DFT results

Calculations on a Ge-for-Al substitution (site 2 of 3) in FeAl6 (Cmcm) (1 in 24) with DFT (LDA) yield an electronic DOS in a window of about ±0.4 eV centered on the Fermi energy of 0.354 states/eV per atom.
Calculations on a neutral Mg-on-Sr antisite (8-fold site) in Sr4Mg3Al (P4/mmm) (32-atom cell) with DFT-HSE06 yield an electronic DOS in a window of about ±0.4 eV centered on the Fermi energy of 0.673 states/eV per atom.
With optB88-vdW, we obtain for a neutral Nb vacancy in ZrTiNbN3 (I4mm) (30-atom cell) an electronic DOS in a window of about ±0.4 eV centered on the Fermi energy of 0.331 states/eV per atom.
Calculations on the neutral N interstitial in Rh4ZnGe2 (P4/mmm) (28-atom cell) with DFT-HSE06 yield an electronic DOS in a window of about ±0.4 eV centered on the Fermi energy of 0.214 states/eV per atom.
Calculations on a neutral Si-on-Sc antisite in ScMnRuSi2 (I-4m2) (25-atom cell) with DFT-PBEsol yield an electronic DOS in a window of about ±0.4 eV centered on the Fermi energy of 0.619 states/eV per atom, a spin polarisation of the electronic states near the Fermi level of -16.87 %, a total magnetic moment per cell of 12.34 Bohr magnetons and a largest local spin magnetic moment μ_spin of 2.416 Bohr magnetons.
With DFT-PBEsol, we obtain for a neutral Hf vacancy (next to 2 C and 1 N) in Hf8C3N2 (C2/m) (26-atom cell) an electronic DOS in a window of about ±0.4 eV centered on the Fermi energy of 0.404 states/eV per atom.
Calculations on a Na-for-Ca substitution in CaNbO3 (R3c) (1 in 6) with DFT-r2SCAN yield an electronic DOS in a window of about ±0.4 eV centered on the Fermi energy of 0.287 states/eV per atom.
Calculations on a S-for-Se substitution (4-fold site) in Rh4InSe8 (I-4m2) (1 in 16) with DFT-r2SCAN yield an electronic DOS in a window of about ±0.4 eV centered on the Fermi energy of 0.543 states/eV per atom.
With BLYP, we obtain for Sc4Si3 (I-43d) an electronic DOS in a window of about ±0.4 eV centered on the Fermi energy of 0.534 states/eV per atom.
Calculations on an I-for-Te substitution in Sc2TeSe (R3m) (25% I) with r²SCAN+SOC yield an electronic DOS in a window of about ±0.4 eV centered on the Fermi energy of 0.592 states/eV per atom.
With AM05, we obtain for niobium gallium carbide MAX phase an electronic DOS in a window of about ±0.4 eV centered on the Fermi energy of 0.404 states/eV per atom.
Calculations on a neutral Zn-on-Ga antisite in IrZnGa4 (I4/mcm) (24-atom cell) with DFT-PBEsol yield an electronic DOS in a window of about ±0.4 eV centered on the Fermi energy of 0.425 states/eV per atom.